We ran HSE06 ΔSCF on r2SCAN+rVV10 geometries on a surface Mg atom (bonded to 5 O, and to Cl of the adsorbate; 0.1 Å above the adsorbate-free surface's top heavy atom; one of 3 alike) beside intact adsorbed Si2Cl6 on clean MgO(100) (adsorbed at a surface density of 0.71 × 10¹⁴ per cm²) (remark: its lab check passed, but had no case like this; its calibration, in a metal, may not carry over; a bond of the surface opens) and found that its Mg 2p3/2 core ionization energy (relative to the vacuum level of the surface with no adsorbate, calibrated using one experimental peak) is 53.95 eV.